Simulation summary

monoclinic intermetallic CoPtFe<sub>2</sub> [P2/m, No. 10] | DFT-PBE | formation energy -0.04 eV per atom